{"compound": "a free-standing (111) film of 5 cation layers cut from polar orthorhombic (Pca21) HfO2", "system": "polar axis c, with 1 × (O replaced by 2 Cl) on each face per 45 Å² cell", "method": "one-shot HSE06 on r²SCAN+rVV10 orbitals and geometries", "remark": "not checked against measurements; the k-mesh can miss a band edge", "ionisation potential at the positive polar surface [eV]": 6.62, "ionization energy of the negative polar surface [eV]": 8.66, "electron affinity (positive polarization face) [eV]": 2.52, "depth of the conduction band minimum below the vacuum level of the negative polar face [eV]": 4.57, "calculated VBM–CBM gap (counting any surface states) [eV]": 4.09}